compound & system & functional & remark & ²H C_Q [MHz] & η$_Q$ \\
\hline
a-InGaZnO$_4$ & H atom (of a hydroxyl; nearest O at 0.973 and 2.25 Å; its O has Zn at 1.93 Å (which has 4 O), In at 2.25 Å (5 O), In at 2.33 Å (4 O)) at interstitial H (charge -1; as a hydroxyl; nearest metals Zn at 2.4 Å, Ga at 2.6 Å, In at 2.6 Å, In at 2.9 Å and Zn at 3.2 Å) & r2SCAN meta-GGA & such values missed their lab check, which had only other elements; a learned potential made the glass; it may ionize in a larger cell; metals trap two of the electrons, and in HSE06 such forms are almost never as stable as charge +1; includes a lasting rearrangement of the glass & 0.276 & 0.04 \\